r²SCAN predicts that Sr3ZnGe2O8 (P-3m1, trigonal) has an E_form of -2.5 eV/atom. r²SCAN gives Sm2GaSbO7 (Imma, orthorhombic) an E_form of -2.8 eV/atom. r²SCAN gives Zr2Co2Al (Cmmm, orthorhombic) an E_form of -0.3 eV/atom. r²SCAN predicts that Ba2ZrTaS6 (P2_1/c, monoclinic) has an E_form of -1.9 eV/atom. r²SCAN gives Ba2Ag(BO3)2 (C2/m) an E_form of -2.5 eV/atom. r²SCAN predicts that Sc3Ag2Sn (Cmmm, orthorhombic) has an E_form of -0.4 eV/atom. r2SCAN+rVV10 predicts that NH4Sn(C2O4)F (P2_1/c, monoclinic) has an E_form of -1.1 eV/atom. r²SCAN gives Sc3ZnC4 (Immm, orthorhombic) an E_form of -0.5 eV/atom.